Calculated properties

compound & symmetry & method & result \\
\hline
ZrTiPd₂Si₂ & P-4m2, #115 & DFT-PBEsol & elastic constant C13 126.5 GPa; elastic constant C33 212.4 GPa; elastic constant C44 77.97 GPa; Poisson's ratio (Hill average) 0.323; longitudinal speed of sound in a polycrystal 6.049 km/s; transverse speed of sound in a polycrystal 3.090 km/s \\
Y₁₂InSn₃ & P4/mmm, #123 & SevenNet-0 (machine-learned potential) & shear modulus (Hill average) 11.11 GPa; Young's modulus (Hill average) 31.08 GPa; elastic constant C11 64.49 GPa; elastic constant C12 49.30 GPa; elastic constant C13 45.40 GPa; elastic constant C33 54.35 GPa \\